Simulation summary

amorphous InGaZnO4, O atom (bonded to 2 In and 2 Zn; 2.82 Å from the defect) at an O vacancy (charge 0; the missing O was bonded to 3 In and 1 Ga; nearest metals Ga at 1.4 Å, In at 1.9 Å, In at 2.2 Å, In at 2.6 Å and Ga at 3.4 Å)
functional: DFT-r2SCAN
remark: such values missed their lab check; a learned potential made the glass
¹⁷O quadrupolar coupling constant C_Q: 3.36 MHz
EFG tensor asymmetry: 0.41

amorphous In-Ga-Zn-O (In:Ga:Zn = 1:3:6), O atom (bonded to 2 Ga and 1 Zn; 3.20 Å from the defect) at interstitial H (charge -1; as H on metal; nearest metals Ga at 1.6 Å, In at 2.4 Å, Zn at 2.9 Å, Ga at 2.9 Å and Ga at 3.0 Å)
functional: DFT-r2SCAN
remark: such values missed their lab check; a learned potential made the glass; usually not the lowest form at this charge
¹⁷O quadrupolar coupling constant C_Q: 4.93 MHz
EFG tensor asymmetry: 0.78